Simulation summary

Formula & System & Method & Remark & Minimum segregation energy over all sites, relative to a substitutional site in bulk Ru (negative if bound) [eV] \\
\hline
Mo at the coincidence interface of Ru(0001) with β-Si₃N₄(0001) & interfacial solute density of one atom per 1.58 nm², 25:3 surface cells in coincidence at 30°, Si₃N₄ side strained by 2.6% and 2.6% & GGA-PBEsol & not checked against measurements; an idealized interface, with no sites tried inside the Si3N4 & -0.51 \\